Simulation summary

At the r²SCAN level, In2Ga2GeO5N2 (P63mc) shows a bulk modulus B_0 of 199 GPa.
According to r²SCAN+U, tetragonal FeGeK2O4 (I-4) has a bulk modulus B_0 of 64 GPa.
At the r²SCAN level, galena (PbS) (Fm-3m) shows a bulk modulus B_0 of 58 GPa. Experimentally, it has a bulk modulus of 52.88 GPa (galena, 298 K).
At the r²SCAN+rVV10 level, monoclinic BaBi2O4 (C2/c) shows a bulk modulus B_0 of 20 GPa.
According to r²SCAN+rVV10, KInBi (P4/nmm) has a bulk modulus B_0 of 21 GPa.
According to r²SCAN+U, orthorhombic CuK3O2 (Pnnm) has a bulk modulus B_0 of 32 GPa.
According to r²SCAN, ReAl2Si (P42/mnm) has a bulk modulus B_0 of 140 GPa.
At the r²SCAN+rVV10 level, trigonal Bi4SiTe7 (P-3m1) shows a bulk modulus B_0 of 32 GPa.
According to r²SCAN, Sc9Ti4N14 (P-1) has a bulk modulus B_0 of 209 GPa.
At the r²SCAN+rVV10 level, monoclinic Ge4SeTe3 (Pm) shows a bulk modulus B_0 of 26 GPa.
According to r²SCAN+rVV10, cubic Ba2BiCdO6 (Fm-3m) has a bulk modulus B_0 of 118 GPa.
According to r²SCAN, SrTiN2 (P4/nmm) has a bulk modulus B_0 of 131 GPa.
According to r²SCAN, orthorhombic CdO11V4 (Cmcm) has a bulk modulus B_0 of 40 GPa.
According to r²SCAN, Ba12Hf6Zr5TiO36 (P-3m1) has a bulk modulus B_0 of 168 GPa.
At the r²SCAN level, LiCuO2 (C2/m) shows a bulk modulus B_0 of 92 GPa.
At the r²SCAN level, Sc3SiN2 (P63/mmc) shows a bulk modulus B_0 of 153 GPa.
According to r²SCAN, MgZn4InAlO8 (P21/c) has a bulk modulus B_0 of 160 GPa.
According to r²SCAN, tetragonal As4CuGaSi2 (I-4) has a bulk modulus B_0 of 81 GPa.
According to r²SCAN, Ba3Si4P6 (P21/m) has a bulk modulus B_0 of 55 GPa.
According to r²SCAN, rhombohedral AuIn11Rb8 (R-3c) has a bulk modulus B_0 of 11 GPa.
At the r²SCAN level, tetragonal Au2LaSi2 (I4/mmm) shows a bulk modulus B_0 of 117 GPa.
At the r²SCAN+rVV10 level, hexagonal Ga2PSe (P63mc) shows a bulk modulus B_0 of 47 GPa.
At the r²SCAN level, cubic GaNY3 (Pm-3m) shows a bulk modulus B_0 of 95 GPa.
According to r²SCAN+rVV10, tetragonal SeSn5Te4 (I4/m) has a bulk modulus B_0 of 48 GPa.